Computed values

1. Be₈RhS₁₆Zn₇ [No. 1]: r2SCAN meta-GGA density 3.48 g/cm³, energy above competing phases 107 meV/atom, cohesive energy 3.88 eV/atom
2. pyrochlore Ir₂La₂O₇: DFT (PBEsol) density 9.07 g/cm³, energy above competing phases 21 meV/atom, states at Fermi level 0.51 per eV per atom
3. SrSbSe2F [P4/nmm]: vdW-DF3-opt2 density 5.34 g/cm³, energy above competing phases 5 meV/atom
4. La2Pd2Ga [P4/mbm]: r2SCAN meta-GGA density 7.84 g/cm³, energy above competing phases 44 meV/atom, cohesive energy 4.61 eV/atom, states at Fermi level 0.64 per eV per atom